DFT (PBEsol) predicts that SnZn4O5 [Immm] has a theoretical band gap E_g of 0.00 eV.

r2SCAN meta-GGA gives IrGa2 [C2/m] a theoretical band gap E_g of 0.00 eV.

r2SCANh gives yttrium fluoroselenide [P6_3/mmc] a theoretical band gap E_g of 2.85 eV.

HSE12s gives Ni5In2 [Cccm] a theoretical band gap E_g of 0.00 eV.

HSE06 hybrid DFT predicts that ordered Cs0.75Na0.25Te [Immm] (-0.8% uniaxial strain along [001]) has a theoretical band gap E_g of 1.07 eV.

HSE06 hybrid DFT gives RbYIn2Cl6 [R3] a theoretical band gap E_g of 4.58 eV.

revTPSS predicts that MnFe2Pt2Ni [P4/mmm] (remark: not the ground state) has a theoretical band gap E_g of 0.00 eV.

HSE06 hybrid DFT predicts that CaAuAs [P-6m2] (+2.4% uniaxial strain along [1-100], other dimensions held) has a theoretical band gap E_g of 0.00 eV.

TM predicts that Ag2CdSiSe2Te2 [Pc] has a theoretical band gap E_g of 0.35 eV.

RS-DDH gives ordered Li2Si0.5Ge0.5S3 [Cm] (-1.5% biaxial strain in the (001) plane) a theoretical band gap E_g of 2.87 eV.

HSE06 hybrid DFT gives Fe5Sn2Si [Cmmm] (+3% uniaxial strain along [010]) (remark: not the ground state) a theoretical band gap E_g of 0.00 eV.

r2SCAN-L predicts that NiIn4Ag [P4/mmm] (+1.5% biaxial strain in the (001) plane) has a theoretical band gap E_g of 0.00 eV.